Simulation summary

Calculations on LaCo2Al9 (P6/mmm) with r2SCAN yield a shear modulus of 45 GPa and a Young's modulus of 115 GPa. With r2SCAN, we obtain for AgCu3I4 (R3m) a shear modulus of 12 GPa and a Young's modulus of 32 GPa. Calculations on Ni2MoO6 (P321) with r2SCAN+U yield a shear modulus of 91 GPa and a Young's modulus of 233 GPa. With r2SCAN+U, we obtain for CuBiO$_{3}$ (R3c) a shear modulus of 61 GPa and a Young's modulus of 157 GPa. With r2SCAN+rVV10, we obtain for Sr$_{2}$Ba$_{2}$GeTe$_{2}$ (I$\bar{4}$) a shear modulus of 18 GPa and a Young's modulus of 45 GPa. With PBEsol, we obtain for Ga$_{2}$Nb$_{5}$C$_{4}$ (P6$_{3}$/mmc) a shear modulus of 117 GPa and a Young's modulus of 296 GPa. With r2SCAN, we obtain for Hf$_{2}$PbO$_{5}$ (P$\bar{1}$) a shear modulus of 51 GPa and a Young's modulus of 133 GPa. With r2SCAN+U, we obtain for Ni$_{4}$MgO$_{5}$ (P6$_{3}$/mmc) a shear modulus of 107 GPa and a Young's modulus of 273 GPa. With r2SCAN, we obtain for LiB$_{6}$C (Amm2) a shear modulus of 176 GPa and a Young's modulus of 406 GPa. Calculations on NiBa$_{3}$P$_{2}$ (Pnma) with r2SCAN+rVV10 yield a shear modulus of 19 GPa and a Young's modulus of 50 GPa. With r2SCAN, we obtain for Sn3SiO4(PO4)2 (P212121) a shear modulus of 48 GPa and a Young's modulus of 117 GPa. With PBEsol, we obtain for Hf$_{3}$ScC$_{4}$ (Pm$\bar{3}$m) a shear modulus of 162 GPa and a Young's modulus of 393 GPa. Calculations on Hf$_{2}$ScN$_{3}$ (P$\bar{3}$m1) with r2SCAN yield a shear modulus of 183 GPa and a Young's modulus of 444 GPa. With r2SCAN, we obtain for CaAl2Si2O7(OH)2·H2O (Pna21) a shear modulus of 75 GPa and a Young's modulus of 189 GPa. Calculations on Co$_{2}$ZrScSi$_{2}$ (Pmc2$_{1}$) with r2SCAN yield a shear modulus of 92 GPa and a Young's modulus of 229 GPa. With r2SCAN+rVV10, we obtain for Yb5Te4S (R-3m) a shear modulus of 36 GPa and a Young's modulus of 86 GPa. With LDA, we obtain for Ti4C3N (R-3m) a shear modulus of 219 GPa and a Young's modulus of 526 GPa. With r2SCAN+U, we obtain for FeNaRbCsF$_{6}$ (F$\bar{4}$3m) a shear modulus of 25 GPa and a Young's modulus of 63 GPa. With r2SCAN+rVV10, we obtain for GaMg$_{2}$AgCaTe$_{5}$ (C222$_{1}$) a shear modulus of 8 GPa and a Young's modulus of 23 GPa. Calculations on ZnHg$_{2}$Se$_{3}$ (Cc) with r2SCAN+rVV10 yield a shear modulus of 17 GPa and a Young's modulus of 47 GPa. With r2SCAN, we obtain for Zr2NiRuSi2 (Pmc21) a shear modulus of 98 GPa and a Young's modulus of 249 GPa. Calculations on Bi31MoAs16S31Cl (Pm) with r2SCAN+rVV10 yield a shear modulus of 22 GPa and a Young's modulus of 55 GPa. With r2SCAN, we obtain for CrAg$_{3}$F$_{6}$ (R$\bar{3}$) a shear modulus of 12 GPa and a Young's modulus of 34 GPa. Calculations on NaBaSr4GeSe5 (Amm2) with r2SCAN yield a shear modulus of 21 GPa and a Young's modulus of 54 GPa.